Simulation summary

Within GW (G0W0 from r²SCAN), InScGaY2N5 (Cm) is found to have a calculated bandgap energy of 2.35 eV.

Within HSE12s, Y3ZnHgIn (I4/mmm) is found to have a calculated bandgap energy of 0.00 eV.

ordered Zn2AsI0.5Br0.5 (I-4) (under biaxial strain of -1.6% in the (100) plane) was studied in r²SCAN, where its calculated bandgap energy equals 1.76 eV.

Within RS-DDH, KTaO3 (Cmmm) is found to have a calculated bandgap energy of 4.15 eV. Measurements on KTaO3 (Pm-3m) find a band gap of 3.6 eV (n-type).

Within GGA-PBEsol, AuInS2 (R-3m) is found to have a calculated bandgap energy of 0.77 eV.

MoWC2 (P63/mmc) was studied in GGA-PBEsol, where its calculated bandgap energy equals 0.00 eV. Measurements on MoWC2 (hexagonal, P-6m2) find a band gap of 0 eV (a metal, no gap).

Within optB86b-vdW, LiTaNb2O8 (Cm) is found to have a calculated bandgap energy of 2.44 eV.

Within r²SCAN, In2Te5 (I4/m) (under biaxial strain of -4.5% in the (001) plane, other dimensions fixed) is found to have a calculated bandgap energy of 0.93 eV.

Within GGA-PBEsol, RhAg5 (P4/mmm) is found to have a calculated bandgap energy of 0.00 eV.

Within GGA-PBEsol, PtAg (P-6m2) is found to have a calculated bandgap energy of 0.00 eV.

ordered Hf0.75Zr1.25S (Cm) was studied in HSE06, where its calculated bandgap energy equals 0.00 eV.

Within r²SCAN-L, Li3TaS3Te (R3m) is found to have a calculated bandgap energy of 2.75 eV.